- adsorbed N atom on the Rh(100) surface, the most weakly bound atom of an adsorbed layer of 10.4 N atoms/nm² (6 per cell), with the others left on the surface, most stable site: rev-vdW-DF2 (remark: metastable, as a structure with two adatoms bonded lies lower) lowest of three vibrational eigenfrequencies with only the N atom free to move 445 cm⁻¹, median of the three nitrogen vibration frequencies in the rigid-lattice approximation 523 cm⁻¹, ν_max(N) (highest of 3 modes, fixed host) 532 cm⁻¹
- clean RuAl(110) surface, F atom (bonded to Ta; F-Ta 1.88 Å) of intact adsorbed TaF5, coverage 1.00 per nm²: r2SCAN ΔSCF on r2SCAN+rVV10 geometries (remark: not checked against measurements) initial-state part of the F 1s shift (relative to F bonded to Ta in gaseous TaF5, a mean over 5 such atoms, after adding the adsorbate-free surface's work function) -1.80 eV
- gaseous Se(NH2)(OtBu), name: amido(tert-butoxo)selenium: ωB97M-V without VV10//ωB97X-D3(BJ) dipole moment 1.89 D
- a-InZnO (In:Zn = 1:1), Zn atom (neighbours O at 1.92, 1.95 and 1.99 Å; H at 1.62 Å; nearest metal Zn at 2.92 Å; 1.62 Å from the defect) at an O vacancy holding two H (charge 0; as two H on metals; the missing O was bonded to 3 In and 1 Zn; nearest metals Zn at 1.9 Å, In at 2.1 Å, In at 2.2 Å, In at 2.8 Å and In at 3.0 Å): LAK ΔSCF on r2SCAN geometries (remark: not checked against measurements; a learned potential made the glass) Zn 2p XPS binding energy shift vs. the mean over Zn atoms in the defect-free film 0.28 eV
- h-BN (monolayer, free-standing), defect: Fe_B: hybrid DFT (HSE06) (remark: such values missed their lab check) ε(0/+) − E_v -0.38 eV, vacuum-referenced (+1/0) charge transition level -6.95 eV, ε(-/0) − E_v 3.63 eV, vacuum-referenced (0/-1) charge transition level -2.94 eV
- amorphous phase of InGaZnO4 (3 K/ps quench), In atom (with a share of the trapped electrons; neighbours O at 2.18, 2.21 and 2.24 Å; nearest metal Ga at 2.66 Å; 1.88 Å from the defect) at an O vacancy holding one H (charge -1; as H on metal; the missing O was bonded to 1 In, 1 Ga and 1 Zn; nearest metals Ga at 1.6 Å, In at 1.9 Å, Zn at 1.9 Å, Ga at 3.2 Å and In at 3.5 Å): DFT (r2SCAN) (remark: not checked against measurements; a learned potential made the glass; metals trap two of the electrons, and in HSE06 such forms are almost never as stable as charge +1; includes a lasting rearrangement of the glass; without the cell's charged background, about 0.2 eV higher per unit of positive charge; with the core hole its sign may differ) In 1s binding energy shift in the initial-state approximation, relative to the In mean in the pristine film 0.32 eV, In 1s binding energy shift in the initial-state approximation, relative to the same atom without the defect -0.02 eV
- α-cristobalite SiO2(101) at a hydroxyl coverage of 4.9 nm⁻² (one OH per silanol Si), reaction Y-O-H* + AlMe3 → Y-O-AlMe2* + CH4 (next cycle's ligand exchange; following O-H* + YCp3 → O-Y(C5H5)2* + CpH and then O-Y(C5H5)2* + H2O → O-Y(C5H5)(OH)* + CpH and then O-Y(C5H5)(OH)* + H2O → O-Y(OH)2* + CpH; the grafted Y is bonded to three O and one OH of the surface), 1.63 nm² cell: r2SCAN+rVV10 (remark: a surface group had already gained or lost an atom, unlike in the equation; the starting fragment isn't quite the equation's) ε_HOMO of the product slab relative to the vacuum level after removal of any volatile product -5.73 eV, energy of the slab's lowest unoccupied state relative to the vacuum level after reaction and removal of any gas-phase product -1.55 eV, net change over the step in the simulation cell's out-of-plane dipole (positive outwards, initial surface to final surface, any gas-phase product removed) -0.20 e Å
- magnesium migration along a Σ5 [001](210) symmetric tilt grain boundary of bcc-Mo: DFT (r2SCAN) (remark: this method missed its lab check; may depend on the cell's width) activation enthalpy of diffusion in the [001] direction, including any defect formation enthalpy 2.83 eV, activation enthalpy of diffusion in the [1-20] direction, including any defect formation enthalpy 3.32 eV, minimum activation energy over directions, referenced to bulk diffusion -1.48 eV, Q_gb − Q_v + E_seg (minimum over directions, E_seg < 0 for segregation) -2.13 eV
- RuO2(110) clean surface, reaction MeOH → OMe* + H* (dissociative adsorption), 1.18 nm² cell: r2SCAN+rVV10 (remark: r2SCAN+rVV10's magnetism here may be an artefact) d(H–O) at the TS (bond cleaved) 1.19 angstrom, lower bound on the imaginary frequency of the transition state 1009 cm⁻¹
- 0.5 ML O(3-fold hollow)/W(110)-(2×1), C atom (in C2H5S; bonded to 3 H and C) of reacted EtSH (split into C2H5S (on W) and H (on W)), coverage 0.88 per nm²: RPBE ΔSCF on r2SCAN+rVV10 geometries (remark: its lab check passed, but had no case like this; other products may be lower) E_B(C 1s) (E_F = 0, calibrated to one experimental line) 284.92 eV
- aqueous-phase Ge-O bond scission by HF in the SiGe oxide model cluster Ge(OH)3-OSiH3, 1 further explicit water, etchant at 1 mol/L, associative path: ωB97M-V/SMD//B3LYP-D4 (remark: this method missed its lab check) electronic energy of the entrance-channel complex relative to the separated-reactant asymptote -29.0 kJ/mol, electronic energy change from the isolated reactants to the first TS (germanium–fluorine bond formation and 2 hydrogen transfers) -6.0 kJ/mol, ΔE(TS2, 2 H transfers) relative to separated reactants -15.9 kJ/mol, ΔE_elec of INT2 (adduct) vs. separated reactants -36.4 kJ/mol, ΔE_el of the Ge–O bond-breaking transition state TS3 vs. separated reactants -28.8 kJ/mol, E_el(product complex) − E_el(separated reactants) -32.9 kJ/mol
- hafnon (HfSiO4), F–Al complex (F_O–Al_Si), charge 0, Cs symmetry, atom: the defect's F, with 1 Al, 2 Hf and 2 O as neighbours: DFT (r2SCAN) highest local vibrational mode (LVM) frequency with only this atom allowed to move 575 cm⁻¹, single-atom vibrational frequency along the axis of intermediate stiffness with all other atoms frozen 298 cm⁻¹, Einstein wavenumber along the softest principal axis (all other atoms fixed) 201 cm⁻¹
- Nb-substituted SrZrO3 perovskite (2 Nb replacing Zr, 1 Sr vacancy, 8-f.u. cell), lowest arrangement found, stress-free, space group P1, pseudocubic axes a ≤ b ≤ c: r2SCAN+rVV10 (remark: this method missed its lab check; the cell is polar, so this may be a frozen ferroelectric's response) soft-mode wavenumber along a 205 cm⁻¹, frequency of the soft mode polarized along b 213 cm⁻¹, polar soft-mode frequency ω_SM along c 90 cm⁻¹, relative contribution of the soft mode to the lattice dielectric constant along a 0.17, relative contribution of the soft mode to the lattice dielectric constant along b 0.13, c-axis soft-mode contribution normalized to the c-axis ionic dielectric constant 0.12
- monoclinic HfO2 [P21/c, monoclinic], H–S complex (H_i–S_O), in its lowest form at each charge: hybrid DFT (HSE06) (remark: not checked against measurements) change in charged-state formation energy at E_F = VBM, q = +1, hydrostatic ΔV/V = -1.5% 83 meV, change in charged-state formation energy at E_F = VBM, q = +1, hydrostatic ΔV/V = +1.5% -122 meV, E_form(ε_biax = -2%) − E_form(ε_biax = 0), (001) plane, q = +1, E_F = E_V 599 meV, E_form(ε_biax = +2%) − E_form(ε_biax = 0), (001) plane, q = +1, E_F = E_V -577 meV, ΔE^f (q = +1, E_F = E_v, σ ∥ [100], ε = -1%) -6 meV, ΔE^f (q = +1, E_F = E_v, σ ∥ [100], ε = +1%) -6 meV
- amorphous In-Ga-Zn-O (In:Ga:Zn = 2:1:3), In atom (bonded to 5 O at 2.07 to 2.24 Å), defect-free, quenched sample 4: r2SCAN with semicore states (remark: such values missed their lab check, which had only other elements; a learned potential made the glass) QCC C_Q for In-115 273 MHz
- zinc-blende GaAs [F-43m], Cr on Ga's site, charge -1, spin 2, about Cs symmetry, nucleus: Cr with 4 As at 2.48 to 2.51 Å, part of the defect and with the most spin: r2SCAN on HSE06 geometries (remark: not checked against measurements; rough, as it's sensitive to the k-mesh) C_Q(⁵³Cr) 18.2 MHz